DFT results

Task: estimate the one-shot HSE06 on r2SCAN+rVV10 orbitals and geometries result for a substrate-free ZrO$_2$ film 5 cation layers thick, cut parallel to the ($\bar{1}$11) plane of the monoclinic P21/c crystal (uncapped, biaxial strain: +3%) (remark: not checked against measurements).
Answer: surface energy (mean of both faces, relative to the equally strained crystal) 1.18 J/m², excess energy over the strain-free bulk monoclinic polymorph (P21/c) 415.9 meV per cation and excess energy of the equally strained parent bulk over the zero-strain bulk monoclinic polymorph (P21/c) 70.1 meV per cation